Simulation summary

We ran DFT-PBEsol on Cu₄In₂Sn (space group R-3m) and found that its crystallographic density Dx is 8.467 g cm⁻³, its mean nearest-neighbour distance is 2.647 angstrom, its unit-cell parameter a is 3.133 angstrom, its lattice parameter c is 41.70 angstrom and its mean distance d_avg of the 6 nearest atoms from the Cu site is 2.658 angstrom.